Calculated properties

CCSD(T)//PBE0-D3(BJ) predicts that the gas-phase reaction BH2F → BH + HF (remark: not checked against measurements) has an activation enthalpy at 298 K (one step) of 470.8 kJ/mol.
transition-state theory on ωB97M(2)//PBE0-D3(BJ) predicts that the gas-phase reaction Ru(EtCp)(dmpd) + H2O → Ru(dmpd)(OH) + EtCpH (dmpd: 2,4-dimethylpentadienyl) (remark: not checked against measurements; the saddle lies below the separated products; the barrier from the reactants' complex may be much higher) has a log10 of the rate per molecule in s⁻¹ under 100 Pa of the co-reactant (200 °C) of -18.6, a log10 of the rate per molecule in s⁻¹ under 100 Pa of the co-reactant (300 °C) of -14.8 and a log10 of the rate per molecule in s⁻¹ under 100 Pa of the co-reactant (400 °C) of -12.3.
B2GP-PLYP-D3(BJ)//ωB97X-D3(BJ) gives the reaction SnF<sub>4</sub>(CO)(g) + e⁻ → SnF<sub>4</sub>⁻(g) + CO⁺(g) + e⁻ (remark: not checked against measurements) a thermochemical threshold energy at 0 K of 11.82 eV.
r²SCAN+rVV10 gives a 3-layer WSe<sub>2</sub> slab in the AbA-CaC-AcA stacking configuration (stacking listed bottom to top, anions in uppercase) (remark: not checked against measurements) a valence band maximum relative to the vacuum above (at Γ) of -5.115 eV, a share of the valence band maximum on layer 1 from the bottom of 25 %, a share of the valence band maximum on layer 2 from the bottom of 57 %, a share of the valence band maximum on layer 3 from the bottom of 18 %, a conduction band minimum relative to the vacuum above (at 0.53 of the way from Γ to K) of -3.766 eV and a share of the conduction band minimum on layer 1 from the bottom of 16 %.
PBEsol on rescaled r²SCAN geometries predicts that a freestanding 1.34-nm-thick (110)-oriented thin film of molybdenum (#229) (thickness of 6 atomic planes) has a density of states at the Fermi level of 0.783 states/(eV atom).
B2GP-PLYP-D3(BJ)//ωB97X-D3(BJ) gives the gas-phase dissociative electron attachment e⁻ + SbCl2(OEt) → SbCl(OEt) + Cl⁻ (remark: not checked against measurements) a thermochemical threshold energy at 0 K of 0.02 eV.
GGA-PBEsol gives Ta segregant at the coincidence interface between Cu(111) and β-Si<sub>3</sub>N<sub>4</sub>(0001) (0.50 nm² of interface per solute atom, surface cell ratio 9:1, relative rotation 0°, residual Si<sub>3</sub>N<sub>4</sub> strain -0.3% / -0.3%) (remark: the same calculation in r2SCAN missed its lab check; an idealized interface, with no sites tried inside the Si3N4; the fracture surfaces are metastable; the conductor would break within itself first; includes a transfer of charge that parted faces wouldn't have) a Rice-Wang change in the work of separation per solute atom (negative if embrittling) (solute on the Si3N4 fracture surface) of -0.73 eV.
ωB97X-D3(BJ) predicts that gaseous ZnEt2(OMe2)⁺ (doublet, cation of: (dimethyl ether)diethylzinc) has a zero-point energy of 5.717 eV.
B2GP-PLYP-D3(BJ)//ωB97X-D3(BJ) gives gaseous TiF2 (name: titanium difluoride) (remark: not checked against measurements; spin-contaminated) a vertical electron affinity of 0.84 eV.
B3LYP-D4/C-PCM gives the first intermediate in the aqueous cleavage of the Si-N bond of Si(NHSiH3)2(NH2)-NH2 (a cluster model of silicon nitride) by acid hydrolysis with H3O⁺ (3 further explicit waters, etchant at 1 mol/L, associative path; at this point: adduct) a Si-N distance (bond to the leaving group) of 1.737 Å, a Si-O distance (new bond) of 1.907 Å and an angle between the new bond and the bond to the leaving group of 88 degrees.
ωB97M(2)//ωB97M-V gives the gas-phase reaction GeH3(nPr) → GeH4 + propene (remark: not checked against measurements) an activation enthalpy at 298 K (one step) of 341.7 kJ/mol.
r²SCAN+rVV10 gives wurtzite AlN with Zn on 6.25% of the cation sites and compensating vacancies on 2.08% of the N sites (stress-free, one quasi-random Al45Zn3N47 cell, uniform polarization reversal through the layered hexagonal structure) (remark: not checked against measurements) a switching barrier of 194.0 meV per formula unit and an energy of the reversed state relative to the start, with the dopants left in place of 2.5 meV per formula unit.
r²SCAN+rVV10 gives wurtzite GaN with Sr on 8.33% of the cation sites and Ge on 8.33% of the cation sites (stress-free, one quasi-random Ga40Sr4Ge4N48 cell, single domain) a clamped-ion piezoelectric constant e33 of -0.82 C/m², an internal-strain part of the piezoelectric constant e33 of 1.62 C/m² and a clamped-ion elastic constant C33 of 413 GPa.
optB88-vdW//rev-vdW-DF2 gives SiF<sub>2</sub>CH<sub>3</sub>(ads) → SiFCH<sub>3</sub>(ads) + F(ads) on the Ru(0001) surface (remark: the same calculation in rev-vdW-DF2 missed its lab check) an activation barrier from the adsorbed reactant of 1.04 eV.
r²SCAN on r²SCAN+rVV10 geometries gives intact adsorbed CH3 on bare Ir(111) (coverage 0.98 per nm²) a work function with the adsorbate of 5.37 eV.
B3LYP-D4/C-PCM with 12 explicit outer waters gives WO(OH)2(H2O)3⁺ (aq) (octahedral, one unpaired electron) a mean bond length from W to oxo of 1.728 Å, a mean bond length from W to hydroxide of 1.953 Å, a mean bond length from W to water of 2.189 Å, a mean number of hydrogen bonds donated to the outer waters of 7.7 and a mean number of hydrogen bonds accepted from the outer waters of 2.7.
GGA-PBEsol predicts that TiNi<sub>2</sub>Cu (#59) (in the setting with a < b) (remark: not checked against measurements) has a ballistic conductance per area (across the (001) plane) of 0.435 ×10¹⁵ S/m², a ballistic conductance per area (across the (100) plane) of 0.790 ×10¹⁵ S/m², a ballistic conductance per area (across the (010) plane) of 0.750 ×10¹⁵ S/m², a ballistic conductance per area (across the (110) plane) of 0.722 ×10¹⁵ S/m², a ballistic conductance per area (across the (101) plane) of 0.637 ×10¹⁵ S/m² and a ballistic conductance per area (across the (011) plane) of 0.566 ×10¹⁵ S/m².
r²SCAN+rVV10 predicts that Ta in place of Al at the 180° domain wall on (10-10) in wurtzite AlN (the zigzag inversion boundary IDB*, charge +2, one defect per 185 Å² of wall) (remark: not checked against measurements; uncorrected for its images' field, which can attract the wall) has a binding energy to the wall (positive if they attract) of 0.107 eV and a size of its energy difference between the two domains of 0.000 eV.
r²SCAN on HSE06 geometries gives Be at a substitutional site in c-silicon (charge -1, spin 1/2, about C3v symmetry, nucleus: Si with 4 Si at 2.36 Å, 7.6 Å from the atom with the most spin, mean of 3 alike) (remark: probably depends on the cell's size; the isotropic part lacks core polarization) an isotropic ²⁹Si hyperfine coupling a of -3.03 MHz and an axial ²⁹Si hyperfine coupling b (A∥ = a + 2b) of -1.33 MHz.
LAK predicts that CaPdIn<sub>4</sub> (#63) (structure optimized with r2SCAN, axes chosen so that b > c > a) has a ballistic conductance per area (across the (001) plane) of 0.442 ×10¹⁵ S/m², a ballistic conductance per area (across the (100) plane) of 0.528 ×10¹⁵ S/m², a ballistic conductance per area (across the (010) plane) of 0.380 ×10¹⁵ S/m², a ballistic conductance per area (across the (110) plane) of 0.524 ×10¹⁵ S/m², a ballistic conductance per area (across the (101) plane) of 0.510 ×10¹⁵ S/m² and a ballistic conductance per area (across the (011) plane) of 0.446 ×10¹⁵ S/m².
ωB97M-V/SMD//B3LYP-D4 with no outer waters predicts that aqueous-phase [Hf(NO<sub>3</sub>)(OH)(H<sub>2</sub>O)<sub>5</sub>]2+ (dodecahedral, singlet, ligand bound by 2 O; ligand, in any protonation state: nitrate) has a HOMO energy of -11.487 eV, a LUMO energy (may be a diffuse state) of 0.107 eV, a continuum solvation energy of -1029.4 kJ/mol and a dipole moment (about the center of mass) of 21.76 D.
ωB97X-D3(BJ) predicts that gaseous FeBr2⁻ (quartet, anion of: iron dibromide) has a zero-point energy of 0.041 eV.
RPBE//rev-vdW-DF2 predicts that the surface reaction Al(N(CH<sub>3</sub>)<sub>2</sub>)2I(ads) → Al(N(CH<sub>3</sub>)<sub>2</sub>)I(ads) + N(CH<sub>3</sub>)<sub>2</sub>(ads) on Al<sub>3</sub>Ta(110) with Al termination has an activation barrier from the adsorbed reactant of 0.91 eV and an energy of the transition state relative to the gas-phase reactant of -0.66 eV.
transition-state theory on RPBE with r²SCAN+rVV10's prefactor gives a single Cu adatom on Ta(110) with W in a quarter of its top layer (remark: not checked against measurements; the added element's arrangement is assumed) a rate per path of hopping in the easiest direction (25 °C) of 73000 s⁻¹, a rate per path of hopping in the easiest direction (100 °C) of 2.2e+06 s⁻¹, a rate per path of hopping in the easiest direction (250 °C) of 1e+08 s⁻¹ and a rate per path of hopping in the easiest direction (400 °C) of 8.9e+08 s⁻¹.
ωB97M-V//r²SCAN+rVV10 predicts that the reaction O-H* + TiBr4 → O-TiBr3* + HBr on amorphous SiO<sub>2</sub> with 4.1 OH/nm² (slab cell with a surface area of 1.45 nm²) (remark: r2SCAN+rVV10 missed its lab check on barriers; a higher saddle may lie on the way; a lower path may exist; one patch of a glass that a learned potential made; the adsorbed and transition states count from slightly different forms of the surface; the slab has a lower form) has an activation barrier (from the adsorbed state) of 0.58 eV.
DD-RSH-CAM predicts that the Mo interstitial in B-niobia (#15) (remark: a lower state may be missing; less sure for a partly filled d or f shell; this method missed its lab check) has a transition level above valence band (+3/+1) of 3.90 eV, a transition level below conduction band (+3/+1) of 1.07 eV, a transition level above valence band (+1/0) of 4.26 eV and a transition level below conduction band (+1/0) of 0.71 eV.
HSE06 on r²SCAN geometries gives an O atom (bonded to 2 In and 1 Zn at 1.89 to 2.07 Å) in amorphous In-Ga-Zn oxide (In:Ga:Zn = 4:2:3) (defect-free, quenched sample 3) (remark: such values missed their lab check; a learned potential made the glass) a quadrupole coupling C_Q of ¹⁷O of 5.53 MHz.
rev-vdW-DF2 predicts that dissociation of adsorbed C<sub>2</sub>H<sub>2</sub> into 2 adsorbed CH on the Hf/N-terminated HfN(100) surface (remark: this method missed its lab check; the program warned about an electronic state) has an activation barrier from the adsorbed reactant of 2.51 eV and an energy of the transition state relative to the gas-phase reactant of 0.72 eV.
PBEsol ΔSCF on HSE06 geometries predicts that an O atom (bonded to 1 Si at 1.66 Å and 2 Hf at 2.18 to 2.26 Å; 2.1 Å from the defect's centre; 0.1 Å into the amorphous SiO2 from the interface) at an O vacancy (charge +2; 0.5 Å into the monoclinic HfO2 from the interface) in a stack of monoclinic HfO<sub>2</sub>(001)/amorphous SiO<sub>2</sub> stack (remark: atoms' shifts narrowly missed their lab check; one small model of the interface; atoms move off their sites) has a core-level O 1s binding-energy shift (relative to the same atom without the defect) of 0.88 eV, an initial-state part of the O 1s shift (relative to the same atom without the defect) of 0.94 eV and a final-state (screening) part of the O 1s shift (relative to the same atom without the defect) of -0.06 eV.
transition-state theory on r²SCAN+rVV10 predicts that the reaction La-O + H2O → La-OH + H-O of one molecule with one La-O bond in La<sub>2</sub>Si<sub>2</sub>O<sub>7</sub> in non-crystalline form (at one typical 2.64 Å bond of the attacked LaO8 unit, leaving-group O attached to 1 Si and 3 La, its other bonds at 94°, 98° and 113° to this one) (remark: not checked against measurements; a learned potential made the glass; other bonds change too; may be several orders of magnitude too high; the search is unsure in glasses with a metal; the attacked bond doesn't fully break; a higher saddle may lie on the way; no tunnelling or back reaction) has a log10 of the rate constant in s⁻¹ (once the molecule is beside the bond, 25 °C) of -8.3 and a log10 of the rate per bond in s⁻¹ (in equilibrium with the gas at 1 bar, 25 °C) of -8.3.
DFT-LDA gives Be-substituted wurtzite GaN, 6.25% on cation sites, with 2.08% of N sites vacant to compensate (zero stress, one Ga<sub>45</sub>Be<sub>3</sub>N<sub>47</sub> special quasirandom structure (SQS)) (remark: not checked against measurements) a longitudinal sound speed along c at open circuit of 8.07 km/s.
r²SCAN-D4//PBE0-D3(BJ) predicts that the gas-phase reaction RuCpMe(CO)2 → RuCp(CO)2 + Me (remark: not checked against measurements) has a bond dissociation enthalpy at 298 K of 216.2 kJ/mol.